Calculated properties

Task: estimate the SG4 result for neutral Au on the Mg site (site 1 of 2) in Mg<sub>3</sub>Au<sub>12</sub>In in P4/mmm, #123 (32-atom cell).
Answer: density of states N(E) averaged over approximately E<sub>F</sub> ± 0.4 eV 0.321 states/eV per atom

Task: estimate the DFT-HSE06 result for skutterudite SrPt<sub>4</sub>Ge<sub>12</sub>.
Answer: density of states N(E) averaged over approximately E<sub>F</sub> ± 0.4 eV 0.424 states/eV per atom